AlCaN$_3$Si in P2$_1$, monoclinic, (100)-oriented surface, 14.7 Å thick film by PBEsol → electron affinity χ 1.26 eV
Zr2MoGe2 in P4/mbm, (101) surface, 9.9 Å film by HSE06 (remark: doubtful: it includes the strain energy of another functional's geometry) → surface formation energy 2.34 J/m^2